Formula; Method; Remark; ΔH_rxn at 298 K [kJ mol⁻¹]
metathesis reaction Rh(CH2CHCH2)(CO)2(g) + SiH3N(CH3)2(g) → Rh(N(CH3)2)(CO)2(g) + SiH3CH2CHCH2(g); CCSD(T)//ωB97X-D3(BJ); not checked against measurements; 139.1